Computed values

Rb<sub>2</sub>K<sub>2</sub>Ag<sub>2</sub>AsP (space group #6) was studied in r²SCAN+rVV10, where its mixing energy relative to RbKAgP and RbKAgAs in the P21/m structure equals 0.600 meV per atom.